compound & symmetry & case & theory & remark & ΔE$_{f}$ [eV per atom] & lab value \\
\hline
Au1 Cu1 P2 Sr2 & P-6m2 & - & HSE06 & - & -0.94 & - \\
Ge1 Hf1 Ru1 & P-62m & - & PBEsol & - & -0.78 & - \\
La2Pd4In3Si & P-4m2 & - & r2SCAN & - & -0.74 & - \\
Fe1 Sb1 Sc1 & P6$_{3}$mc & - & TM & doubtful & -0.51 & - \\
Co7 Ni3 & C2/m & - & PET-OMat-S (machine-learned potential) & - & 0.00 & - \\
Fe2 Ge1 Sb1 Zr2 & I-42d & ferromagnetically ordered & r2SCAN & - & -0.36 & - \\
Mg7S5Se2 & R-3m & - & PET-OMat-S (machine-learned potential) & - & -1.37 & - \\
Ta2Al3 & Cmcm & - & PET-MAD-S 1.6 (machine-learned potential) & - & -0.26 & Ta2Al3 (phase not stated): formation enthalpy -94.6 kJ/mol (298 K, Knudsen effusion mass spectrometry) \\